Simulation summary

orthorhombic Sr2GaSi3 (No. 25) by PET-OMAD-S (machine-learned potential) → volume per atom 22.6 Å3/atom
tetragonal PdNi2Al (No. 123), -1.5% [001] uniaxial strain, lateral dimensions fixed by EAM (force field) (remark: without LO-TO splitting) → highest-frequency Γ mode without LO–TO splitting 307 cm^-1
hexagonal MgLaCu2 (No. 194) by PET-OMAD-S (machine-learned potential) → B0 64 GPa
RbCdP (P4/nmm) by GGA-PBEsol → theoretical minimum vertical band gap 0.568 eV
monoclinic YAlHfN2 (No. 12) by r2SCAN meta-GGA (remark: doubtful: it includes the strain energy of another functional's geometry) → alloy formation enthalpy from the R-3m parent compounds Al2HfN2 and Y2HfN2 -55.76 meV/atom
LaAgNiZn (R3m) by HSE06 hybrid DFT (remark: without LO-TO splitting) → highest-frequency Γ mode without LO–TO splitting 179 cm^-1
monoclinic Lu2Te3 (lutetium(III) telluride) (No. 11) by r2SCAN meta-GGA → formation energy per atom -1.54 eV/atom
rhombohedral NaTlSe2 (No. 160) by r2SCAN meta-GGA → formation energy per atom -0.63 eV/atom
orthorhombic Mg3Y6Al2In (No. 71), +4.5% [010]/[001] shear strain by GGA-PBEsol → near-Fermi-level density of states (DOS, window half-width ≈ 0.4 eV) 0.636 states/eV per atom, energy relative to the unstrained structure 9.517 meV/atom, shear stress τ 2.731 GPa
vacancy-ordered double perovskite cesium hafnium bromide (No. 225) by HSE06 hybrid DFT → theoretical energy band gap 4.42 eV
tetragonal Ir3NiSi2 (No. 115) by HSEsol → volume per atom 13.8 Å3/atom
CaS (P63/mmc), +0.5% uniaxial strain along [11-20] by BEEF-vdW → energy relative to the unstrained structure 0.131 meV/atom, uniaxial stress σ (positive in tension) 0.426 GPa
cubic ZrRu2Sn (No. 225), under biaxial strain of -0.5% in the (001) plane by HISS → volume per atom 16.2 Å3/atom
rhombohedral AlGeSe (No. 166) by rev-vdW-DF2 → lowest zone-centre optic mode frequency (negative when imaginary) 42.81 cm^-1
tetragonal TiNbRu6 (No. 123) by PET-OMAD-S (machine-learned potential) → volume per atom 14.0 Å3/atom
tetragonal BaMgInSn2 (No. 119) by SevenNet-0 (machine-learned potential) → lowest zone-centre optic mode frequency (negative when imaginary) 19.77 cm^-1